Formula, Case, Theory, Remark, "Uncorrected energy cost of removing oxygen from the stoichiometric interface, with O2 at 0 K as reference [eV per O removed]"
a shorted capacitor of polar (Pca21) Hf0.5Zr0.5O2 (001) between W(110) electrodes, "8 cation planes thick, ordered alloy, bcc W strained to fit the film, abrupt single-domain model, polarization counted from cubic fluorite, with 1/2 O removed for each outermost cation at its top interface, polarized away from the top interface", LDA on r2SCAN+rVV10 geometries, not checked against measurements; includes any change in the interface's reconstruction, 4.69
"Ru/o-Hf0.5Zr0.5O2/Ru stack in short circuit ((111)-oriented Pca2_1 film, (0001)-oriented metal)", "6 cation planes thick, ordered alloy, hcp Ru strained to fit the film, abrupt single-domain model, polarization counted from cubic fluorite, with 1/4 O removed for each outermost cation at its top interface, polarized toward the top interface", PBEsol on r2SCAN+rVV10 geometries, not checked against measurements; includes any change in the interface's reconstruction, 3.80
a shorted capacitor of polar (Pca21) Hf0.5Zr0.5O2 (001) between Ti-ended TiN(111) electrodes, "8 cation planes thick, ordered alloy, rock-salt TiN strained to fit the film, abrupt single-domain model, polarization counted from cubic fluorite, with 1/6 O removed for each outermost cation at its top interface, polarized away from the top interface", PBEsol with a finer k-mesh on r2SCAN+rVV10 geometries, not checked against measurements; the film became distorted at an interface; the reference film became distorted at an interface; includes any change in the interface's reconstruction, 5.51
"Mo/o-Hf0.5Zr0.5O2/Mo stack in short circuit ((001)-oriented Pca2_1 film, (110)-oriented metal)", "8 cation planes thick, ordered alloy, bcc Mo strained to fit the film, abrupt single-domain model, polarization counted from cubic fluorite, with 1/6 O removed for each outermost cation at its top interface, polarized away from the top interface", LDA on r2SCAN+rVV10 geometries, not checked against measurements; includes any change in the interface's reconstruction, 4.69